Crystal, Space group, Theory, Remark, Result, experiment
spinel cadmium chromium sulfide, -, HSE06, "of the electrons alone, at long wavelengths", refractive index 2.70; birefringence magnitude 0.000, "refractive index = 2.84 (polycrystal, at 10000 nm, hot-pressed)"
alpha-Sn, Fd-3m, rev-vdW-DF2, "the same as without the splitting, since it has no polar mode", frequency of the highest optical mode at Γ with LO–TO splitting 175 cm-1, "zone-centre LO phonon = 197 cm⁻¹ (α, 300 K)"